DFT results

At the LDA level, hexagonal Mo4Be3B5 (space group P6_3/mmc) shows a density of 7.30 g/cm³, an energy above competing phases of 31 meV/atom and a states at Fermi level of 0.29 per eV per atom.
According to r²SCAN, orthorhombic Na3Cd2SbO6 (space group Fddd) has a calculated band gap of 2.0 eV.
At the r²SCAN level, the (100) rock-salt hafnium mononitride surface (remark: on (100), with the saddle 0.43 eV below the gas) shows a barrier to splitting gaseous H2O in r2SCAN of 0.00 eV.
At the HSE06 level, scheelite-type strontium molybdate shows a calculated band gap of 5.2 eV.
According to r²SCAN, orthorhombic Sc5As3 (space group Pnma) has a bulk modulus of 91 GPa.
According to r²SCAN, MgTi36Si17N18 (space group P-6m2) has a volume of 12 Å³ per atom.
According to r²SCAN, La12BiMg3Al5Se27 (space group P1) has a volume of 27 Å³ per atom.
At the r²SCAN level, tetragonal Al2GeO4F2 (space group P4_2/mnm) shows a formation energy of -2.9 eV per atom.
According to r²SCAN, Sr2Ca3F10 (space group R-3m) has a density of 3.71 g/cm³, an energy above competing phases of 13 meV/atom and a cohesive energy of 5.46 eV/atom.
According to r²SCAN, SrLaScIrSiO3 (space group P4/nmm) has a volume of 16 Å³ per atom.
According to r²SCAN, the (0001) surface of ErPt2Al3 (space group P6/mmm) has a surface energy of 1.8 J/m².
At the r²SCAN level, Mg4ZrN4 (space group P-1) shows a formation energy of -1.1 eV per atom.
At the r2SCAN+rVV10 level, tetragonal AgInAl2As2S2 (space group P-4m2) shows a bulk modulus of 70 GPa.
According to HSE06, monoclinic Mg3Ta4O12F2 (space group P2_1/c) has a calculated least direct gap of 5.12 eV and a calculated band gap with spin-orbit coupling of 5.05 eV.
At the r²SCAN level, tetragonal AlGeSbO6 (space group P4_2nm) shows a bulk modulus of 235 GPa.
At the r²SCAN level, the (001) tetragonal Fe4Al3 surface (space group I4/mmm) shows a work function of 3.9 eV.
At the r2SCAN+rVV10 level, Rb2Ba2Te3 (space group P213) shows a net magnetic moment of 0.0 μB per atom.
At the HSE06 level, monoclinic Hf2N2Po (space group C2/c) shows a net magnetic moment of 0.0 μB per atom.
According to r²SCAN, hexagonal Li2WN2 (space group P6_3/mmc) has a shear modulus of 136 GPa and a Young's modulus of 313 GPa.
At the RPBE level, the (001) tetragonal TiNi5Te2 surface (space group I4/mmm) (slab: large) shows an adsorption energy of H by RPBE of 0.32 eV.
According to the study of a defect (r2SCAN, along one configuration coordinate), Sb on Te's site in Si4Te5Se3 (space group I-4c2) has a defect's Huang-Rhys factor of 4.3 and a room-temperature width of the acceptor's emission band of 0.24 eV.
According to r²SCAN, cubic AgAl5S8 (space group F-43m) has a density of 3.20 g/cm³, an energy above competing phases of 27 meV/atom and a cohesive energy of 4.30 eV/atom. Experiment gives Ag0.5Al2.5S4 (alloy, spinel, Fd-3m) a density of 3.26 g/cm³ (X-ray density).
According to r2SCAN+rVV10, monoclinic Sr9Bi2Te6 (space group P2_1/c) has a density of 4.98 g/cm³, an energy above competing phases of 40 meV/atom and a cohesive energy of 3.93 eV/atom.
According to DD-r2SCANH with spin-orbit coupling, CuAlSnS4 (space group I-4) has a calculated band gap of 2.5 eV.
According to r²SCAN, tetragonal Ba3Nb8O11F2 (space group I4/mmm) has a volume of 14 Å³ per atom.
According to GGA-PBEsol, orthorhombic TiTaAuB (space group Cmcm) has a formation energy of -0.6 eV per atom.
At the r²SCAN level, tetragonal YUO4 (space group I4_1/amd) shows a density of 8.56 g/cm³, an energy above competing phases of 25 meV/atom and a cohesive energy of 7.25 eV/atom.
At the r²SCAN level, BaCaSiO4 (space group Pnma) shows a formation energy of -3.3 eV per atom.
According to r²SCAN, Ta11Ru6Hg2 (space group Cmmm) has a density of 15.32 g/cm³, an energy above competing phases of 49 meV/atom, a cohesive energy of 6.88 eV/atom and a states at Fermi level of 0.34 per eV per atom.
At the r²SCAN level, NaNb9C6Se6 (space group P-31m) shows a formation energy of -0.8 eV per atom.
At the r²SCAN level, the (-111) triclinic Co2ZnGa4Ge surface (space group P-1) (remark: on the CoGaGe side of (−111), next to Co) shows a barrier to splitting adsorbed H2 in r2SCAN of 0.06 eV and an energy of H2's fragments side by side in r2SCAN of -0.77 eV.
According to r²SCAN, rhombohedral Ti4Mn2CoSn (space group R-3m) has a net magnetic moment of 0.3 μB per atom.